Calculated properties

optB88-vdW run on PdSb2 in Pnnm, orthorhombic finished: formation energy from the elements = -0.30 eV atom⁻¹